elemental silicon (space group P6$_3$/mmc, No. 194), interstitial Na at the I3 (T2) stacking fault on (0001), net charge +1 e by r²SCAN (VASP) (remark: not checked against measurements) → segregation energy (on the lowest site in or beside the fault, negative if bound) 0.010 eV
interstitially incorporated Cu in amorphous Ti$_{42}$C$_{17}$N$_{41}$, atom relaxed after insertion at the largest voids, unweighted mean over sites by r2SCAN meta-GGA (remark: a learned potential made the glass) → Bader charge of Cu (at rest) 0.42 e, Bader volume of Cu (at rest) 12.7 Å³, magnetic moment of Cu (at rest) 0.0 μB, distance from Cu to its nearest atom (at rest) 1.95 Å
Cu$_2$O(100) with 5.6 bridging OH/nm² (model of native copper oxide), reaction EtOH → OEt* + H* (by O-H scission; EtOH = ethanol), slab cell with a surface area of 1.43 nm² by HSE06-D3(BJ)//r²SCAN+rVV10 (remark: not checked against measurements) → reaction energy (from the separated reactants to the adsorbed products, with the surface annealed) -0.75 eV
Ge-substituted Pca2₁ Hf$_{0.5}$Zr$_{0.5}$O$_2$, 6.25% of cation sites, polar-phase (111) in-plane lattice, ε$_∥$ = +1%, this phase in its lowest-energy epitaxial orientation, single quasirandom Hf$_{15}$Zr$_{15}$Ge$_2$O$_{64}$ supercell by r²SCAN+rVV10 (remark: not checked against measurements) → calculated band gap (counting any defect levels) 4.4 eV
isolated Mg⁰–Se⁰ atom pair, lowest electronic state found, interaction energy divided by the bare nuclear Coulomb repulsion by scalar-relativistic r²SCAN (remark: not checked against measurements) → screening function (1.1 Å apart) 0.00848, screening function (1.2 Å apart) 0.00629, screening function (1.3 Å apart) 0.00462, screening function (1.4 Å apart) 0.00327, screening function (1.5 Å apart) 0.00218, screening function (1.6 Å apart) 0.00131
Au5 cluster on Cu(111), most stable cluster geometry obtained, surface reaction not included by DFT (PBEsol) (remark: the same calculation in r2SCAN+rVV10 missed its lab check; a larger cell may hold a lower, longer shape) → binding energy per atom against isolated adatoms (positive if bound) 0.21 eV, energy to detach one atom as an isolated adatom 0.38 eV, energy per atom relative to the bulk metal 0.20 eV, binding energy per atom against free atoms (positive if bound) 3.54 eV, energy to split into adsorbed clusters of 3 and 2 atoms 0.48 eV
reaction Al(dmap)(CH3)* → Al(CH3)* + dmap* on Al-terminated θ-CuAl2(001), dmap: 1-dimethylamino-2-propoxide by RPBE//rev-vdW-DF2 (remark: the surface itself rearranges) → activation barrier from the adsorbed reactant 0.94 eV
gaseous MoF5(NHtBu), name: (tert-butylamido)pentafluoromolybdenum by ωB97M-V//ωB97X-D3(BJ) (remark: not checked against measurements) → vertical ionization energy 10.51 eV, vertical electron affinity 2.99 eV, adiabatic electron affinity 3.66 eV, anion vertical detachment energy 4.07 eV
ordered Hf$_{0.5}$Zr$_{0.5}$O$_2$ (space group Pc, No. 7), N$_{O}$ center, polar orthorhombic phase, Hf and Zr in alternate (001) planes, charge +3, on the O site with 2 Zr at 2.04 to 2.16 Å and 1 Hf at 2.13 Å, atom: Hf with 6 O at 2.05 to 2.13 Å and 1 N at 2.19 Å, 2.2 Å from the defect by r²SCAN ΔSCF (remark: such values missed their lab check, which had only other elements; the frozen core may make Hf's shifts 10 to 20% too large) → core-level Hf 4f binding-energy shift (relative to the perfect crystal) 0.23 eV, initial-state part of the Hf 4f shift (relative to the perfect crystal) 0.28 eV, final-state (screening) part of the Hf 4f shift (relative to the perfect crystal) -0.05 eV
GeCl$_4$ over Ir(111) partly covered by a (2×2) O adlayer of one-quarter monolayer in fcc threefold hollows, coverage 0.98 per nm², reacted: split into GeCl (on Ir) and 3 × Cl (on Ir), 3 Ge-Cl bonds opened by vdW-DF2 (remark: not checked against measurements; other products may be lower) → reactive adsorption energy from the gas (negative if exothermic) -1.45 eV
isolated C⁰–Sc⁰ atom pair, lowest state found, E(AB) − E(A) − E(B) by scalar-relativistic CCSD(T) (remark: not checked against measurements) → interaction energy (1.4 Å apart) 0.036 eV, interaction energy (1.5 Å apart) -1.281 eV
electron-impact cracking of B(GeH$_3$)Cl$_2$ gas to BCl$_2$⁺ + GeH$_3$ + 2e⁻ by PBE0-D3(BJ)//ωB97X-D3(BJ) (remark: not checked against measurements) → thermochemical threshold energy at 0 K 10.81 eV
gas-phase reaction SnH3(vinyl) → SnH4 + C2H2 by transition-state theory on PBE0-D3(BJ) (remark: not checked against measurements) → log10 of the high-pressure rate constant in s⁻¹ (200 °C) -24.1, log10 of the high-pressure rate constant in s⁻¹ (300 °C) -17.5, log10 of the high-pressure rate constant in s⁻¹ (400 °C) -12.7
4H-carborundum, W$_{Si}$ center, 4H polytype, charge +1, spin 1/2, on the quasi-cubic site of Si, about Cs symmetry, nucleus: Si with 4 C at 1.87 to 1.91 Å, 3.06 Å from the atom with the most spin, mean of 2 alike by HSE06 hybrid DFT (remark: the isotropic part lacks core polarization) → isotropic ²⁹Si hyperfine coupling a -16.3 MHz, axial ²⁹Si hyperfine coupling b (A∥ = a + 2b) -0.88 MHz
MFM capacitor at V = 0 (film: Pca21 Hf$_{0.5}$Zr$_{0.5}$O$_2$ (001), both electrodes: RuO$_2$ (100) with O termination), 8 cation planes thick, ordered alloy, rutile RuO2 strained to fit the film, abrupt single-domain model, polarization counted from cubic fluorite, at the interface that the polarization points away from by r²SCAN+rVV10 (remark: not checked against measurements; the film became distorted at an interface; the film reconstructed here) → areal density of contacts from the film's O to the electrode's Ru 7.6 per nm², shortest length of contacts from the film's O to the electrode's Ru 1.83 Å, mean length of contacts from the film's O to the electrode's Ru 1.93 Å, areal density of contacts from the film's Hf to the electrode's O 6.3 per nm², shortest length of contacts from the film's Hf to the electrode's O 2.10 Å, mean length of contacts from the film's Hf to the electrode's O 2.35 Å
CH$_3$CH$_2$OH* + O* -> CH$_3$CH$_2$O* + OH* on Mo (110) by harmonic transition-state theory on r²SCAN+rVV10//rev-vdW-DF2 (remark: the same calculation in rev-vdW-DF2 missed its lab check on barriers) → log10 of the forward rate constant in s⁻¹ (200 °C, per site at unit coverages) 12.2, log10 of the forward rate constant in s⁻¹ (300 °C, per site at unit coverages) 12.3, log10 of the forward rate constant in s⁻¹ (400 °C, per site at unit coverages) 12.3, log10 of the backward rate constant in s⁻¹ (300 °C, per site at unit coverages) 7.7
Σ19(532)[$\bar{1}$11] symmetric tilt GB in bcc Ta by DFT (PBEsol) (remark: the same calculation in r2SCAN missed its lab check; may depend on the cell's size) → grain boundary energy 1.040 J/m²
gas-phase reaction SeH(hmds) → SeH + hmds, hmds: bis(trimethylsilyl)amido by PBE0-D3(BJ) (remark: not checked against measurements) → bond dissociation enthalpy at 298 K 247.3 kJ/mol, reaction entropy at 298 K and 1 bar 172 J/(mol K)
tantalum(III) nitride (space group Fm$\bar{3}$m, No. 225), randomly placed Si atoms on Ta sites, c = 12.0/100 per lattice site, or 24% relative to Ta sites only by DFT (PBEsol) (remark: the perfect host distorts too; many defects may have changed form on relaxing) → density 12.9 g/cm³, volume change from the perfect crystal with as many sites (uncertain by 0.5 points or more) -3.2 %
aqueous cleavage of the Si-H bond of Si(AsH2)(SiH3)(OH)-H (a cluster model of silicon with arsenic) by HF2⁻, associative pathway, 3 additional explicit waters, etchant concentration 1 mol/L by ωB97M-V/SMD//B3LYP-D4 (remark: this method missed its lab check) → electronic energy of the reactant complex relative to the separated reactants -42.5 kJ/mol, electronic energy of the first transition state relative to the separated reactants (Si-F forms) -17.2 kJ/mol, electronic energy of the intermediate relative to the separated reactants (adduct) -34.3 kJ/mol, electronic energy of the second transition state relative to the separated reactants (Si-H breaks and H transfer) -0.9 kJ/mol, electronic energy of the product complex relative to the separated reactants -103.1 kJ/mol
amorphous In-Zn-O with In:Zn = 1:3, O atom (bonded to 1 In and 3 Zn; 3.96 Å from the defect) at interstitial H (charge -1; as H on metal; nearest metals Zn at 1.6 Å, Zn at 1.9 Å, In at 2.7 Å, Zn at 2.9 Å and Zn at 2.9 Å) by r2SCAN meta-GGA (remark: such values missed their lab check; a learned potential made the glass; usually not the lowest form at this charge; includes a lasting rearrangement of the glass) → quadrupole coupling C_Q of ¹⁷O -0.83 MHz, field-gradient asymmetry η 0.80
perovskite CaTiO3, (111) film at -2% biaxial strain, space group P21/c, pseudocubic axes a ≤ b ≤ c, single domain at 0 K and fixed strain by DFT-LDA (remark: the same calculation in r2SCAN+rVV10 missed its lab check; r2SCAN+rVV10 overestimates undoped CaTiO3's permittivity) → lowest principal static permittivity 80.5, middle principal static permittivity 136, highest principal static permittivity 138
N on Se's site in free-standing monolayer GeSe (puckered) by r²SCAN+rVV10 (remark: the carrier is lower when delocalised; such values missed their lab check) → transition level above valence band (+1/0) -0.32 eV, transition level below conduction band (+1/0) 1.93 eV, transition level relative to the vacuum level (+1/0) -5.31 eV
gas-phase reaction InCl3(NHMe2) → InCl3 + HNMe2 by a collision-limit estimate on r²SCAN-D4//PBE0-D3(BJ) (remark: not checked against measurements) → log10 of an upper bound on the high-pressure rate constant in s⁻¹ (200 °C) 2.4, log10 of an upper bound on the high-pressure rate constant in s⁻¹ (300 °C) 5.2, log10 of an upper bound on the high-pressure rate constant in s⁻¹ (400 °C) 7.1